First-principles data

| compound | space group | functional | remark | net moment [μB/atom] |
|---|---|---|---|---|
| BaAgTe2 | C2/c, monoclinic | r²SCAN | - | 0.0 |
| Cr2Si5O12 | P-1, triclinic | r2SCAN+U | - | 0.0 |
| TlFeO(CO3) | Pbcm, orthorhombic | r2SCAN+U | - | 0.0 |
| Fe2Rh3Be4Si | P4/mmm, tetragonal | r²SCAN | - | 0.0 |
| Cu2O(SeO4) | C2/c, monoclinic | r²SCAN | - | 0.0 |
| MnBr2 | P-3, trigonal | r2SCAN+U+rVV10 | - | 1.2 |
| Ag3AlP2 | P2, monoclinic | r2SCAN+rVV10 | - | 0.0 |
| HfInGa2 | P-4m2, tetragonal | r²SCAN | - | 0.0 |
| Sn2Si | P63/mcm | r²SCAN | - | 0.0 |
| BaRu2O5 | R3m, rhombohedral | r²SCAN | the magnetic order is undecided | 0.0 |
| Mn2Co4Ga | Pmmn, orthorhombic | r²SCAN | - | 1.6 |
| InMoO3 | P4/nmm, tetragonal | r²SCAN | - | 0.0 |
| WMo2N | C2/m, monoclinic | r²SCAN | - | 0.0 |
| MoMnCo2 | P42/mmc | r²SCAN | - | 0.0 |
| Li3NbO4 | P-1, triclinic | r²SCAN | - | 0.0 |
| Ca2Fe2TaN5 | Cmc2_1, orthorhombic | r²SCAN | - | 0.0 |